Compound  System  Theory  Remark  Stable charge with the Fermi level at the VBM of In0.5Ga0.5As [e]  Stable charge with the Fermi level at the CBM of In0.5Ga0.5As [e]
In vacancy near the Al2O3/As-terminated In0.5Ga0.5As(001) interface  2.3 Å from interface 2 on the In0.5Ga0.5As side, lower As-terminated In0.5Ga0.5As (001) abutting Al2O3, 4×As coordination  TASK  one site in one model; shallow levels aren't counted; the defect moves or rebonds away from this site; includes a wider rearrangement of the stack  1  -2